Simulation summary

Task: estimate the r2SCAN+rVV10 result for Rb$_{5}$Gd$_{2}$Sc$_{3}$O$_{10}$ (P2/c).
Answer: incompressibility 100 GPa